Computed values

1. dissociative electron attachment to gas-phase ReO2Br yielding ReO2⁻ + Br: r²SCAN-D4//ωB97X-D3(BJ) (remark: not checked against measurements) thermochemical threshold energy at 0 K 1.93 eV